the gas-phase ion-pair formation e⁻ + ReO2(OH) → ReO(OH)⁺ + O⁻ + e⁻ was studied in PBE0-D3(BJ)//ωB97X-D3(BJ) (remark: not checked against measurements), where its thermochemical threshold at 0 K equals 13.76 eV.

the ReCl4⁻ + Cl dissociation channel of electron attachment to an isolated ReCl5 molecule was studied in B2GP-PLYP-D3(BJ)//ωB97X-D3(BJ) (remark: not checked against measurements), where its thermochemical threshold at 0 K equals -0.64 eV.

Within binary-encounter-Bethe (BEB) theory on Hartree-Fock orbitals with an ωB97M-V threshold, gaseous RuCl2(CO)3 (name: tricarbonyldichlororuthenium) (remark: not checked against measurements; Hartree-Fock's electronic state may differ from DFT's) is found to have an electron collisional ionisation rate coefficient in a Maxwellian plasma with kT_e = 2 eV of 3.7e-16 m³/s, an electron collisional ionisation rate coefficient in a Maxwellian plasma with kT_e = 3 eV of 3.1e-15 m³/s, an electron collisional ionisation rate coefficient in a Maxwellian plasma with kT_e = 5 eV of 2.1e-14 m³/s and an electron collisional ionisation rate coefficient in a Maxwellian plasma with kT_e = 10 eV of 1.1e-13 m³/s.

the gas-phase dissociative electron attachment e⁻ + HfCl3(OSiMe3) → HfCl3⁻ + OSiMe3 was studied in ωB97M-V//ωB97X-D3(BJ) (remark: not checked against measurements), where its thermochemical threshold at 0 K equals 4.85 eV.

Diffusion of interstitial C in RuSi in Pm-3m, no. 221 (in 1 bar CH4 + 1 bar H2, dilute limit assumed, compound phases excluded) was studied in r2SCAN + harmonic transition-state theory (remark: not checked against measurements), where its common logarithm of the permeability coefficient in atoms per metre per second at 100 °C equals -54.2, its common logarithm of the permeability coefficient in atoms per metre per second at 400 °C equals -17.5 and its common logarithm of the permeability coefficient in atoms per metre per second at 800 °C equals -0.3.

An indium–oxygen divacancy in InGaZnO4 in P2/m, no. 10 (cation-ordered, In site with 6 O neighbours (mean 2.19 Å) and O site with 3 In + 1 Zn neighbours (mean 2.12 Å), moment 1 μB in charge state 0 and 0 μB in charge state -1) was studied in DD-r2SCAN (remark: such barriers missed their lab check, and real ones can be far lower), where its classical electron trapping barrier from configuration-coordinate potential energy curves, defect charge 0 before capture equals 0.19 eV, its Marcus barrier height for electron trapping at the defect with charge 0 equals 0.23 eV and its Marcus barrier for hole capture in charge state -1 equals 0.06 eV.

Within ωB97M-V//ωB97X-D3(BJ), gaseous PtCl4 (name: platinum tetrachloride) is found to have a chlorine 3p content of the orbital containing the added electron in the relaxed negative ion of 54 %, a platinum 5d content of the orbital containing the added electron in the relaxed negative ion of 45 % and a root-mean-square orbital radius r_rms of the excess electron (relaxed anion) of 2.0 Å.

The reaction AlCH3(g) → AlCH3* (adsorption of a growth species) on clean AlN(10-10) surface (cell cross-section 1.23 nm² parallel to the surface) was studied in r2SCAN+rVV10 (remark: not checked against measurements), where its Ead (< 0 for a bound adsorbate) equals -3.13 eV.

The reaction O-H* + Ru(EtCp)2 → O-Ru(EtCp)* + EtCpH (Ru(EtCp)2 = bis(ethylcyclopentadienyl)ruthenium) at a full inhibitor layer of (dimethylamino)trimethylsilane (bound by SiMe3(NMe2) + H* → SiC3H9* + C2H7N; 2.5 per nm²) on a-HfO2 (6.7 OH/nm²) (1.19 nm² slab cell, gas phase at 10 Pa) was studied in transition-state theory on ωB97M-V//r2SCAN+rVV10 (remark: not checked against measurements; an unconfirmed saddle; one patch of a glass that a learned potential made; with estimated vibrations), where its Arrhenius activation energy of the reaction from the adsorbed state at 250 °C equals 3.26 eV, its decadic logarithm of the rate coefficient in s⁻¹ for reaction out of the adsorbed state at 250 °C equals -18.9 and its log10 of the reactive uptake coefficient at 250 °C equals -28.2.

Within ωB97M-V/C-PCM//B3LYP-D4, the aqueous cleavage of the Al-O bond of [C2H8AlO8]⁺ (SMILES O=C1[O][Al+:1](<-[OH2])(<-[OH2])(<-[OH2])(<-[OH2:2])[O]C1=O, between its mapped atoms) by water (model with 3 extra explicit waters, water-for-water substitution in pure water) (remark: this method missed its lab check) is found to have a ΔG(separated reactants → reactant complex) at 25 °C of -24.5 kJ mol⁻¹, a Gibbs energy of activation Δ‡G from separated reactants (aluminum–oxygen bond cleavage, T = 25 °C) of 12.4 kJ mol⁻¹ and a free energy of the product complex with respect to the isolated reactants at 25 °C of -30.4 kJ mol⁻¹.

An O atom (of a hydroxyl; neighbours In at 2.15 Å (which has 6 O), In at 2.19 Å (6 O), In at 2.37 Å (5 O); H at 0.971 Å; 0.97 Å from the defect) at interstitial H (charge +1; as a hydroxyl; nearest metals In at 2.6 Å, In at 2.6 Å, In at 2.7 Å, In at 2.8 Å and Zn at 3.5 Å) in non-crystalline In–Ga–Zn oxide with [In]:[Ga]:[Zn] = 5:1:6 was studied in r2SCAN ΔSCF (remark: a learned potential made the glass; includes a lasting rearrangement of the glass; without the cell's charged background, about 0.2 eV higher per unit of positive charge), where its oxygen 1s core-level binding energy minus its mean value in the film without defects equals 1.81 eV.

Within r2SCAN-D4/SMD//B3LYP-D4, the H2SO4-promoted aqueous hydrolysis of the B–O bond in the borosilicate glass model cluster B(OH)2–OSi(OH)3 (3 additional explicit water molecules, 1 M preassociated etchant, alternative associative pathway, not the lowest path found) (remark: this method missed its lab check) is found to have an effective activation Gibbs energy at 25 °C (maximum rise above the lowest preceding minimum, reactants included) of 50.2 kJ mol⁻¹.